When an iron interstitial defect in sapphire (alumina) (defect charge +1, spin magnetic moment 3 μB) is calculated with HSE06, the Fe self-force constant along the softest principal axis is 16.1 eV/Å², the middle eigenvalue of the on-site force-constant matrix of Fe is 16.5 eV/Å² and the maximum principal value of the onsite force-constant tensor Φii of the iron atom is 25.7 eV/Å².